First-principles data

Calculations on an In atom (bonded to 5 O at 2.10 to 2.18 Å) in amorphous In-Zn-O with In:Zn = 2:1 (undefected host, quenched structure no. 4) with LAK on r²SCAN geometries (remark: such values missed their lab check, which had only other elements; a learned potential made the glass) yield a C_Q (e²qQ/h) of ¹¹⁵In of -139 MHz.

Calculations on an In atom (neighbours O at 2.08, 2.10, 2.17, 2.18, 2.26 and 2.27 Å; nearest metal Zn at 3.01 Å; 2.6 Å from the defect) at interstitial H (charge +1; as a hydroxyl; nearest metals In at 2.6 Å, In at 2.6 Å, Zn at 2.7 Å, In at 2.8 Å and In at 3.3 Å) in In-Ga-Zn oxide (amorphous, 10:1:1 metal atomic ratio) with HSE06 on r²SCAN geometries (remark: such values missed their lab check, which had only other elements; a learned potential made the glass) yield a C_Q (e²qQ/h) of ¹¹⁵In of -216 MHz and an electric-field-gradient (EFG) asymmetry η of 0.43.

Calculations on an In atom (bonded to 6 O at 2.08 to 2.31 Å) in amorphous In-Ga-O with In:Ga = 3:1 (undefected host, quenched structure no. 5) with r²SCAN with semicore states (remark: such values missed their lab check, which had only other elements; a learned potential made the glass) yield a C_Q (e²qQ/h) of ¹¹⁵In of -131 MHz.

With LAK on r²SCAN geometries, we obtain for an In atom (bonded to 5 O; 3.59 Å from the defect) at interstitial H (charge -1; as H on metal; nearest metals Zn at 1.7 Å, Zn at 2.0 Å, In at 2.4 Å, In at 2.8 Å and Ga at 3.6 Å) in In-Ga-Zn oxide (amorphous, 2:3:1 metal atomic ratio) (remark: such values missed their lab check, which had only other elements; a learned potential made the glass; usually not the lowest form at this charge; includes a lasting rearrangement of the glass) a C_Q (e²qQ/h) of ¹¹⁵In of 198 MHz.